DFT results

Formula & Space group & System & Method & Remark & Result \\
\hline
Ba$_{4}$C$_{2}$N$_{4}$Br$_{2}$ICl & P1 & - & SCAN & doubtful: it includes the strain energy of another functional's geometry & heat of formation -1.71 eV atom⁻¹ \\
ZrTiSe$_{2}$H$_{2}$Br$_{2}$ & R3m & -2.25% (0001) biaxial strain, out-of-plane dimension fixed & PET-OMat-S+D3(BJ) (machine-learned potential) & - & total energy per atom referenced to zero strain 11.87 meV atom⁻¹; ⟨σ$_{∥}$⟩ (tension positive) -5.142 GPa \\
AgNa$_{4}$Cl$_{5}$ & Immm & - & hybrid DFT (HSE06) & - & average volume per atom 22.5 Å^3/atom \\
ScGaNb$_{2}$O$_{8}$ & P-1 & under biaxial strain of +4.5% in the (010) plane & CHGNet 0.3.0+D3(BJ) (machine-learned potential) & - & average volume per atom 11.8 Å^3/atom \\
NbMn$_{2}$S$_{6}$ & C2/m & - & DFT (PBEsol) & - & density of states within about 0.2 eV of the Fermi energy 0.381 states/eV per atom; near-E$_{F}$ spin polarization -72.14 %; largest on-site spin moment 2.907 μ_B \\
Ta$_{2}$Ru$_{5}$Co & P4/mmm & under biaxial strain of +1.5% in the (100) plane & DFT (PBEsol) & - & density of states within about 0.2 eV of the Fermi energy 1.151 states/eV per atom; total energy per atom referenced to zero strain 7.119 meV atom⁻¹; ⟨σ$_{∥}$⟩ (tension positive) 5.373 GPa \\
AgCu4CoSn2 & Pmm2 & - & DFT (r2SCAN) & doubtful: the cells may be in different spin or electronic states, so their differences needn't come from the stated change & density of states within about 0.2 eV of the Fermi energy 0.474 states/eV per atom; near-E$_{F}$ spin polarization -45.13 %; largest on-site spin moment 1.660 μ_B \\
2H delafossite silver aluminum oxide & - & +2.4% (11-20) biaxial strain, out-of-plane dimension fixed & DFT (r2SCAN) & - & theoretical minimum direct energy gap 2.541 eV \\